## non-polar orthorhombic (Pbcn) HfO2 with La on 3.12% of the cation sites, Y on 3.12% of the cation sites and compensating vacancies on 1.56% of the O sites, stress-free, one quasi-random Hf30LaYO63 cell
r²SCAN results
remark: not checked against measurements
energy above the polar orthorhombic phase (Pca2_1): 37.1 meV per formula unit

## non-polar Pbcn phase of Hf₀.₅Zr₀.₅O₂ with 6.25% of the cations replaced by Zn and 6.25% by W, relaxed lattice parameters and positions (zero stress), one Hf₁₄Zr₁₄Zn₂W₂O₆₄ SQS, no configurational averaging
PBEsol results
remark: not checked against measurements
energy above the polar orthorhombic phase (Pca2_1): 56.5 meV per formula unit